Calculated properties

crystal & case & theory & remark & mean d(B-O) of the bonds to the surface [Å] & mean net Bader charge of the largest adsorbed fragment per molecule [e] & shift in the slab cell's dipole moment on inhibitor coverage, relative to the uninhibited surface (positive end towards vacuum counted as positive) [e Å] \\
\hline
amorphous SiO2 with 4.1 OH per nm² & inhibitor layer of pinacolborane (bound by HBpin + H* → BC6H12O2* + H2), 1.45 nm² cell, 0.7 molecules per nm² & r2SCAN+rVV10 & one patch of a glass that a learned potential made; sensitive to the site; the slab has a lower form; this layer may not form & 1.36 & 0.87 & 0.11 \\
amorphous Al$_{2}$O$_{3}$ film surface with an areal OH density of 7.2/nm² & inhibitor layer of pinacolborane (bound by HBpin + H* → BC6H12O2* + H2), 1.11 nm² cell, 0.9 molecules per nm² & r2SCAN+rVV10 & one patch of a glass that a learned potential made; the slab has a lower form & 1.32 & 0.81 & 0.17 \\